First-principles data

With ωB97M-V//ωB97X-D3(BJ), we obtain for the gas-phase dissociative ionization e⁻ + MnH → Mn⁺ + H + 2 e⁻ (remark: not checked against measurements; a ground state's spin is unsure) a thermochemical reaction threshold ΔE(0 K) of 9.01 eV.
Calculations on the gas-phase dissociative electron attachment e⁻ + In(NH2)3 → In(NH2)2 + NH2⁻ with CCSD(T)//ωB97X-D3(BJ) (remark: not checked against measurements) yield a thermochemical reaction threshold ΔE(0 K) of 2.37 eV.
With PBE0-D3(BJ)//ωB97X-D3(BJ), we obtain for the gas-phase dissociative ionization e⁻ + GaCl2(NMe2) → GaCl2⁺ + NMe2 + 2 e⁻ (remark: not checked against measurements) a thermochemical reaction threshold ΔE(0 K) of 11.18 eV.
With r2SCAN-D4//ωB97X-D3(BJ), we obtain for the gas-phase electron-impact dissociative ionization ZrCl(OH) + e⁻ → Cl⁺ + Zr(OH) + 2e⁻ (remark: not checked against measurements; a ground state's spin is unsure) a thermochemical reaction threshold ΔE(0 K) of 18.44 eV.
Calculations on the WF3Cl2⁺ + Cl + 2e⁻ channel in electron ionization of gaseous WF3Cl3 with r2SCAN-D4//ωB97X-D3(BJ) (remark: not checked against measurements) yield a thermochemical reaction threshold ΔE(0 K) of 11.47 eV.
Calculations on the gas-phase dissociative ionization e⁻ + Sb(NMe2) → Sb⁺ + NMe2 + 2 e⁻ with CCSD(T)//ωB97X-D3(BJ) (remark: not checked against measurements; a ground state's spin is unsure; an atom's spin-orbit lowering may be too small) yield a thermochemical reaction threshold ΔE(0 K) of 10.50 eV.
Calculations on the RuO2Br⁺ + Br + 2e⁻ channel in electron ionization of gaseous RuO2Br2 with CCSD(T)//ωB97X-D3(BJ) (remark: not checked against measurements; some of this molecule's thresholds have a large triples correction; a ground state's spin is unsure) yield a thermochemical reaction threshold ΔE(0 K) of 12.15 eV.
With PBE0-D3(BJ)//ωB97X-D3(BJ), we obtain for the gas-phase dissociative electron attachment e⁻ + Zn(OSiMe3) → Zn + OSiMe3⁻ (remark: not checked against measurements) a thermochemical reaction threshold ΔE(0 K) of -0.80 eV.